Computed values

RPBE//rev-vdW-DF2 run on the reaction SiH* → H* + Si* on Si-terminated tetragonal MoSi2(112) (remark: not checked against measurements; the surface itself rearranges) finished: reaction energy with each species adsorbed separately = -0.44 eV
r²SCAN+rVV10//rev-vdW-DF2 run on the reaction CH2CH* → CH2C* + H* on Ir(211) (remark: not checked against measurements) finished: reaction energy with each species adsorbed separately = -0.26 eV
rev-vdW-DF2//r²SCAN+rVV10 run on bare TiN(100) surface, reaction [C2H5O]* + Mo(PhEt)2 → [C2H5O]Mo(PhEt)* + PhEt (Mo(PhEt)2 = bis(ethylbenzene)molybdenum) at a full inhibitor layer of ethanol (bound by EtOH → C2H5O* + ½ H2; 6.7 per nm²), less one molecule per cell,, 1.78 nm² cell (remark: not checked against measurements) finished: energy of the adsorbed products relative to the separated reactants = 1.32 eV
rev-vdW-DF2//r²SCAN+rVV10 run on otherwise clean Si(001)-2×1 with its in-plane lattice constant strained by −3.0%, reaction Cl* + H* → HCl(g) (recombinative desorption) at neighbouring atoms of two dimers in one row (Si-Cl and Si-H), 2.22 nm² cell (remark: not checked against measurements; a state with two lone dangling bonds may have a lower, spin-polarized form) finished: ΔE to the non-interacting products (reaction energy) = 2.19 eV
HSE06-D3(BJ)//r²SCAN+rVV10 run on amorphous Al2O3 with 7.2 OH per nm², reaction PH2(tBu) → PH(tBu)* + H* (PH2(tBu) = (tert-butyl)phosphine), 1.11 nm² cell (remark: not checked against measurements; one patch of a glass that a learned potential made; the slab has a lower form) finished: energy of the adsorbed products relative to the separated reactants = 1.26 eV
HSE06-D3(BJ)//r²SCAN+rVV10 run on diamond(111), with one H on each top C atom, reaction C-H* + Hf(NMe2)4 → C-Hf(NMe2)3* + HNMe2 (ligand exchange on a hydrogen-ended surface), 0.88 nm² cell (remark: not checked against measurements) finished: ΔE_rxn from the separated reactants to the separated products = 1.09 eV, E_rxn at the most stable site found (separated products vs. separated reactants) = 1.00 eV
RPBE//rev-vdW-DF2 run on bond scission in adsorbed CNH yielding CN* + H* on the Ni/Si termination of NiSi(010) (Miller indices for b < a < c) (remark: not checked against measurements) finished: reaction energy with each species adsorbed separately = -0.10 eV
r²SCAN+rVV10//rev-vdW-DF2 run on CH3CH2CH* dissociation into CH3CH2C* and H* on the Si-terminated C49-TiSi2(021) surface (a < c < b) (remark: not checked against measurements) finished: reaction energy with each species adsorbed separately = -0.43 eV
ωB97M-V//r²SCAN+rVV10 run on amorphous SiO2 surface bearing 4.1 OH groups per nm², reaction C2F3O2* + H* → CF3COOH at a full inhibitor layer of CF3COOH (bound by CF3COOH + OH* → C2O2F3* + H2O; 3.4 per nm²), 1.45 nm² cell (remark: r2SCAN+rVV10 missed its lab check on layers' densities and losses; one patch of a glass that a learned potential made; the adsorbed product is no minimum; the slab has a lower form) finished: reaction energy with products adsorbed = 0.73 eV, product desorption energy = 0.71 eV
rev-vdW-DF2 run on the reaction cyclo[C(CCH)CCHCHCH]* → cyclo[C(CC)CCHCHCH]* + H* on Al/Ir-terminated IrAl(110) (remark: not checked against measurements) finished: reaction energy with each species adsorbed separately = 0.35 eV
RPBE//r²SCAN+rVV10 run on clean (110) facet of W, reaction BuSH → C4H9* + S* + H* (in which further bonds part too; BuSH = butanethiol), 1.13 nm² cell (remark: not checked against measurements; other bonds change too) finished: reaction energy to the adsorbed products relative to the separated reactants (annealed surface) = -3.31 eV
RPBE//r²SCAN+rVV10 run on clean (0001) facet of Ru, reaction MoF6 → MoF5* + F*, 1.01 nm² cell (remark: not checked against measurements) finished: reaction energy to the adsorbed products relative to the separated reactants (annealed surface) = -0.40 eV
r²SCAN+rVV10 run on hydroxylated monoclinic ZrO2(-111), with 4.5 bridging OH per nm², carrying the product of Mo(CO)6 → Mo(CO)5* + CO, reaction Mo(CO)5* + H2 → Mo(CO)4(H2)* + CO, 1.33 nm² cell (remark: not checked against measurements) finished: energy of the adsorbed products relative to the separated reactants = 0.86 eV, ΔE_rxn (separated reactants → separated products) = 1.11 eV, product desorption energy = 0.25 eV
rev-vdW-DF2 run on dissociation of adsorbed AlClF into adsorbed AlF and Cl on the Al/Co-terminated CoAl(110) surface (remark: this method puts whole depositions too far uphill) finished: reaction energy with each species adsorbed separately = -0.31 eV
RPBE//rev-vdW-DF2 run on the reaction Hf(NH2)I4* → Hf(NH)I4* + H* on Hf/N-terminated HfN(100) (remark: this method puts whole depositions too far uphill; the program warned about an electronic state) finished: reaction energy with each species adsorbed separately = -0.40 eV
rev-vdW-DF2 run on reaction Al(C2H5)2* + TiCpCl3* → Al(C2H5)2Cl* + TiCpCl2* on Al-terminated Al3Ti(110) (remark: this method puts whole depositions too far uphill) finished: reaction energy with each species adsorbed separately = -0.88 eV
RPBE//r²SCAN+rVV10 run on bare AlN(10-10) surface, etch step (*Cl)2(*N)AlCl → the surface without it + AlCl3(g) (AlCl3 leaving; once the site has reacted with 3 Cl2), 0.93 nm² cell (remark: not checked against measurements) finished: ΔEr for forming the separated products = 1.08 eV
RPBE//rev-vdW-DF2 run on elementary step *MoCl5 + *BH2 → *MoCl4 + *BH2Cl on the Mo(321) surface (remark: this method puts whole depositions too far uphill) finished: reaction energy with each species adsorbed separately = 0.19 eV
r²SCAN+rVV10//rev-vdW-DF2 run on decomposition of surface-bound C2H4 to 2 surface-bound CH2 fragments on cobalt/silicon-terminated CoSi(100) (remark: not checked against measurements; the slab's lower magnetic state isn't used) finished: reaction energy with each species adsorbed separately = 0.63 eV
rev-vdW-DF2 run on SiCl2F2* → SiCl2F* + F* on the Si-terminated Mo5Si3(110) surface (remark: not checked against measurements) finished: reaction energy with each species adsorbed separately = -0.61 eV
optB88-vdW//rev-vdW-DF2 run on the reaction CCCHCO* → CHCC* + CO* on Co(0001) (remark: not checked against measurements) finished: reaction energy with each species adsorbed separately = -0.30 eV
RPBE//rev-vdW-DF2 run on dissociation of adsorbed CHNH2 into adsorbed CNH2 and H on Rh(111) (remark: not checked against measurements) finished: reaction energy with each species adsorbed separately = -0.53 eV
r²SCAN+rVV10//rev-vdW-DF2 run on the reaction SiH2SiH2* → 2 SiH2* on Si-terminated Mo3Si(110) (remark: not checked against measurements) finished: reaction energy with each species adsorbed separately = -0.06 eV
rev-vdW-DF2 run on reaction Hacac* → acac* + H* on Al/Sc-terminated Al3Sc(111), Hacac: acetylacetone (enol), acac: acetylacetonate (remark: not checked against measurements) finished: reaction energy with each species adsorbed separately = -1.18 eV